DFT results

GdScB<sub>2</sub>O<sub>6</sub> (R-3) by r²SCAN => electrons per atom (filled shells, Gd 5d) 1.0, band centre from the valence band top (filled shells, Gd 5d) -3.15 eV, electrons per atom (filled shells, Gd 4f) 7.1, band centre from the valence band top (filled shells, Gd 4f) -2.50 eV, electrons per atom (filled shells, Sc 3d) 1.1, band centre from the valence band top (filled shells, Sc 3d) -3.08 eV
Ag<sub>3</sub>Pd<sub>7</sub> (C2/m) by r²SCAN => nearest neighbours (Pd–Pd) 2.77 Å, nearest neighbours (Pd–Ag) 2.78 Å
cubic MoZnSr<sub>2</sub>O<sub>6</sub> by r²SCAN => electrons per atom (filled shells, Zn 3d) 9.9, band centre from the valence band top (filled shells, Zn 3d) -4.09 eV, electrons per atom (filled shells, Mo 4d) 3.4, band centre from the valence band top (filled shells, Mo 4d) -4.60 eV, electrons per atom (filled shells, O 2p) 5.1, band centre from the valence band top (filled shells, O 2p) -2.41 eV
alpha-CsSO2F (Pnma) by r²SCAN => shear modulus 6.2 GPa, Young's modulus 16.4 GPa, Poisson ratio 0.33, density 3.40 g/cm³, hydrostatic bulk modulus 15.8 GPa, universal anisotropy index 0.44